Computed values

With AM05, we obtain for Ag₂SnF₆ in P3̄1m, trigonal an electron effective mass of 0.46 m_e.
With HSE06 hybrid DFT, we obtain for LaPt₂In₂B in P4/mmm, tetragonal a lowest zone-center optical phonon frequency (negative if imaginary) of -77.41 1/cm.
With PET-OMat-S (machine-learned potential), we obtain for CuPd₂Al₄ in Cmmm, orthorhombic a ΔH_f of -0.6 eV per atom.
Calculations on InTiZnGa in Pmmm, orthorhombic with mBEEF yield a cell volume per atom of 17 Å³/atom.
Calculations on BaAgBSe3 in C2/m (at 6 GPa) with r2SCAN meta-GGA (remark: without LO-TO splitting) yield a highest Γ-point phonon frequency of 760 1/cm.
Calculations on zinc antimony nitride in Cmc2₁, orthorhombic (lattice fixed to that of Zn₂PN₃) with r2SCAN meta-GGA (remark: doubtful) yield a static dielectric constant ε_0 of 10.
Calculations on Mg₄SeTe₃ in P4̄m2, tetragonal with HSE06 hybrid DFT yield a computed minimum vertical band gap of 3.026 eV.
Calculations on DyMn₂GeSi in I4mm, tetragonal with PBEsol+DMFT yield a largest paramagnetic-state d-shell local moment at long times of 1.963 μB and a maximum equal-time d-shell moment of 2.631 μB.
With DFT (PBEsol), we obtain for SrHfAu2 in P4/mmm (on the lattice of SrHfPd2) (remark: doubtful) a mean Fermi velocity ⟨v_F⟩ of 3.827 10⁵ m/s.
With PBEsol+DMFT, we obtain for Ta₂PdSi₂ in Immm, orthorhombic a largest paramagnetic-state d-shell local moment at long times of 0.000 μB, a maximum equal-time d-shell moment of 0.785 μB and a mass enhancement factor of 1.003.
Calculations on nickel digermanide in Pnnm, orthorhombic with HSE06 hybrid DFT yield a density of states within about 0.2 eV of the Fermi energy of 0.273 states/eV per atom.
With DFT (PBEsol), we obtain for KHClI in Pm, monoclinic (pressurized to 4 GPa) a cell volume per atom of 24 Å³/atom.
With DFT-LDA, we obtain for GaB₄P₅ in R3m, rhombohedral a computed E_gap of 0.0 eV.
Calculations on InSbS₃ in Cmc2₁, orthorhombic with DFT-LDA yield an electron effective mass of 0.27 m_e.
With vdW-DF3-opt1, we obtain for Ba₄CaSc₃Sb₄ in I4̄2m, tetragonal a mixing energy relative to BaCaSb and BaScSb in the P4/nmm structure of 27.13 meV atom⁻¹.
With DFT (PBEsol), we obtain for HfNbCN in P4/mmm, tetragonal a cell volume per atom of 11 Å³/atom.
Calculations on LiAgTa2Se6 in R3 with r2SCAN meta-GGA yield an electron effective mass of 0.51 m_e.
With HISS, we obtain for AlIn₃N₄ in P4̄3m, cubic a computed minimum vertical band gap of 2.377 eV.
Calculations on Rb₂AgIrCl₆ in P3̄m1, trigonal with r2SCAN meta-GGA yield a computed E_gap of 2.2 eV.
With DFT (PBEsol), we obtain for In₅AlAs₃Bi₃ in P3m1, trigonal ([112̄0] axis strained uniaxially by -3%) a total energy per atom referenced to zero strain of 4.005 meV atom⁻¹ and a uniaxial normal stress (compression negative) of -1.223 GPa.
Calculations on AlB2N3 in P3m1 (at 4.5 GPa) with DFT (PBEsol) yield a cell volume per atom of 7 Å³/atom.
Calculations on NbRuPdCu in Pmmm, orthorhombic with MACE-MPA-0 (machine-learned potential) (remark: without LO-TO splitting) yield a highest Γ-point phonon frequency of 227 1/cm.
Calculations on LaLu2Cu in P4mm with r2SCAN meta-GGA yield a cell volume per atom of 27 Å³/atom.
Calculations on InPOS₃ in P1, triclinic with DFT (PBEsol) (remark: doubtful: two programs disagree under PBEsol) yield a harmonic mean of the directional hole effective masses of 1.247 m_e.